[r2SCANh] CdBe₄SSe₄ [Imm2]: calculated E_gap = 3.3 eV
[PBE] Hf₂ZrTiO₈ [I4̄2m], +1.6% [100] uniaxial strain: volume per atom = 11 A^3/atom